As measured, unstrained HgS (α (cinnabar, hexagonal), P3121) has a band gap of 2.0 eV.
Task: estimate the evGW0@r2SCAN result for cinnabar (HgS) (P3221) (+0.75% uniaxial strain along [0001]).
Answer: calculated band-gap energy 2.51 eV

Task: estimate the DFT (r2SCAN) result for copper thiophosphate (Cu3PS4) (P-43m).
Answer: density ρ 4.230 g/cm^3, mean nearest-neighbour distance 2.171 Å, length of lattice vector a 5.159 Å and average of the 4 shortest interatomic distances from the P site 2.105 Å